First-principles data

HSE12 run on Ag2Pd3Zn (space group P4/mmm) (remark: doubtful: it relaxed to a cell whose proportions differ from the given one's by over 8%) finished: density of states within about 0.2 eV of the Fermi level = 0.175 states/eV per atom
HSE06 hybrid DFT run on SrCaHg2Sn2 (space group P3m1) finished: density of states within about 0.2 eV of the Fermi level = 0.090 states/eV per atom, shear modulus (Hill average) = 29.23 GPa, Young's modulus (Hill average) = 71.74 GPa, elastic constant C11 = 93.08 GPa, elastic constant C12 = 40.95 GPa, elastic constant C13 = 23.09 GPa
HSE06 hybrid DFT run on Er2In2S (space group R-3m) finished: density of states within about 0.2 eV of the Fermi level = 1.112 states/eV per atom, spin polarisation near the Fermi level = -74.11 %, largest spin moment on one atom = 2.142 μB
WC run on In4GaP3Bi2 (space group Imm2) finished: density of states within about 0.2 eV of the Fermi level = 0.086 states/eV per atom
r²SCAN+SOC run on Zr4AlC2As (space group P-6m2) finished: density of states within about 0.2 eV of the Fermi level = 0.440 states/eV per atom
DFT (PBEsol) run on TaPd (space group P4/nmm), ε_biax = +3% in the (001) plane, all other strains zero finished: density of states within about 0.2 eV of the Fermi level = 0.582 states/eV per atom, mean Fermi velocity = 4.257 10⁵ m/s, energy relative to the unstrained cell = 42.85 meV/atom, mean in-plane stress, positive in tension = 13.15 GPa
DFT (PBEsol) run on WRu (space group Pm-3m) finished: density of states within about 0.2 eV of the Fermi level = 1.722 states/eV per atom, mean Fermi velocity = 3.685 10⁵ m/s, spin polarisation near the Fermi level = 15.26 %, largest spin moment on one atom = 0.444 μB
DFT (PBEsol) run on V4WOs (space group Cmmm) finished: density of states within about 0.2 eV of the Fermi level = 0.474 states/eV per atom, shear modulus (Hill average) = 124.0 GPa, Young's modulus (Hill average) = 321.2 GPa, Poisson's ratio (Hill average) = 0.295, longitudinal speed of sound in a polycrystal = 5.976 km/s, transverse speed of sound in a polycrystal = 3.224 km/s
HISS run on Co3AlNi2 (space group P3m1) finished: density of states within about 0.2 eV of the Fermi level = 0.294 states/eV per atom, spin polarisation near the Fermi level = -18.70 %, largest spin moment on one atom = 2.159 μB
N12-SX run on Hf4NiGe (space group I422) (remark: doubtful: the average over energy may be far from the value at the Fermi level itself, and can even change the other way) finished: density of states within about 0.2 eV of the Fermi level = 0.757 states/eV per atom
r2SCAN meta-GGA run on HgInSbSe (space group R3m), at the lattice parameters of HgInAsSe finished: density of states within about 0.2 eV of the Fermi level = 0.029 states/eV per atom
DFT-LDA run on Zr2CN (space group Pmma) finished: density of states within about 0.2 eV of the Fermi level = 0.376 states/eV per atom